We ran DFT (PBE) on iron platinum (FePt) (R-3m, #166) (remark: doubtful: it includes the strain energy of another functional's geometry) and found that its energy relative to the CsCl-type phase is -58.12 meV atom⁻¹.